Computed values

formula, symmetry, functional, calculated band gap [eV]
AgCu6VMo5O24, P1, r2SCAN meta-GGA, 0.65
KBa3NpS6, R-3c, HSE06 hybrid DFT, 1.89
FeHgAsO, P4/nmm, HSE06 hybrid DFT, 0.00
Tl3Zn2SnF9, P-3m1, r2SCAN meta-GGA, 3.06
LuNi₇O₁₂, Im-3, HSE06 hybrid DFT, 0.00
LaNiNb₂N₄, Cmcm, HSE06 hybrid DFT, 0.00
K₂Sb₄S₇, C2/c, HSE06 hybrid DFT, 2.08
ThBr3Cl, C2/m, HSE06 hybrid DFT, 4.22
ZrFeSn, P-62m, r2SCAN meta-GGA, 0.00
NiRuGa2, P4/mmm, r2SCAN meta-GGA, 0.00
Tl₂UF₆, Immm, HSE06 hybrid DFT, 3.40
MgGe₂O₅, P-1, GW (G₀W₀@r2SCAN), 5.57